{"formula": "Sc₄IrGa₃", "sg": "P4/mmm, #123", "xc": "r²SCAN", "real part of the dielectric function at 633 nm": -0.35, "imaginary dielectric function ε_2(633 nm)": 24}
{"formula": "CaPd3Sn2", "sg": "P6/mmm", "xc": "r²SCAN", "real part of the dielectric function at 633 nm": -7.4, "imaginary dielectric function ε_2(633 nm)": 12}
{"formula": "Sc₂AgGa₉", "sg": "P4/mmm, #123", "xc": "r²SCAN", "real part of the dielectric function at 633 nm": -26, "imaginary dielectric function ε_2(633 nm)": 36}
{"formula": "Sc₂NiRh", "sg": "P4/mmm, #123", "xc": "r²SCAN", "real part of the dielectric function at 633 nm": -3.3, "imaginary dielectric function ε_2(633 nm)": 8.4}
{"formula": "SrYMg₆", "sg": "Amm2, #38", "xc": "r²SCAN", "real part of the dielectric function at 633 nm": -14, "imaginary dielectric function ε_2(633 nm)": 12}
{"formula": "HoOsB₄", "sg": "Pbam, #55", "xc": "r²SCAN", "real part of the dielectric function at 633 nm": 9.4, "imaginary dielectric function ε_2(633 nm)": 11}
{"formula": "LaZrP₂", "sg": "R3̄m, #166", "xc": "r²SCAN", "real part of the dielectric function at 633 nm": 8.7, "imaginary dielectric function ε_2(633 nm)": 7.6}
{"formula": "ordered ScMg₀.₅Zn₁.₅", "sg": "P4/mmm, #123", "xc": "r²SCAN", "real part of the dielectric function at 633 nm": -5.1, "imaginary dielectric function ε_2(633 nm)": 19}
{"formula": "CrMnFe", "sg": "I4mm", "xc": "r²SCAN", "real part of the dielectric function at 633 nm": 5.4, "imaginary dielectric function ε_2(633 nm)": 24}
{"formula": "Ni3PtO", "sg": "Pm-3m", "xc": "r²SCAN", "real part of the dielectric function at 633 nm": -6.1, "imaginary dielectric function ε_2(633 nm)": 20}
{"formula": "CaNiSn", "sg": "C2/m, #12", "xc": "r²SCAN", "real part of the dielectric function at 633 nm": -2.2, "imaginary dielectric function ε_2(633 nm)": 13}
{"formula": "TiTa5Nb4", "sg": "C2/m", "xc": "r²SCAN", "real part of the dielectric function at 633 nm": -4.1, "imaginary dielectric function ε_2(633 nm)": 9.7}
{"formula": "Sr₃Pt₄Sn₄", "sg": "I4̄3m, #217", "xc": "r²SCAN", "real part of the dielectric function at 633 nm": -7.2, "imaginary dielectric function ε_2(633 nm)": 13}
{"formula": "TaFeGa", "sg": "Imma, #74", "xc": "r²SCAN", "real part of the dielectric function at 633 nm": 0.88, "imaginary dielectric function ε_2(633 nm)": 21}
{"formula": "Ba₃Pd₃Zn₈", "sg": "Immm, #71", "xc": "r²SCAN", "real part of the dielectric function at 633 nm": -7.0, "imaginary dielectric function ε_2(633 nm)": 11}
{"formula": "rock salt scandium monoselenide", "xc": "r²SCAN", "real part of the dielectric function at 633 nm": -4.0, "imaginary dielectric function ε_2(633 nm)": 2.6}